{"compound": "interstitial H near the interface of SiO2 on GaN(1-100)", "system": "3.3 Å into the amorphous SiO2 from interface 1, bonded to 1 O at charge +1, bonded to 1 Si at charge -1", "method": "HSE06", "remark": "one site in one model; one charge is only metastable; its depth differs with its charge; this method missed its lab check; includes rebonding", "mass-weighted displacement ΔQ between the charge states (+1/0) [amu^½ Å]": 3.4}
{"compound": "zinc-blende SiGe", "space_group": "F-43m", "system": "Ni on Si's site, an ordered alloy, charge -2, spin 1, about C3v symmetry, nucleus: Ni with 4 Ge at 2.33 Å, part of the defect and with the most spin", "method": "DD-PBE0 on HSE06 geometries", "net spin on the atom (in its Voronoi cell) [electrons]": 0.965}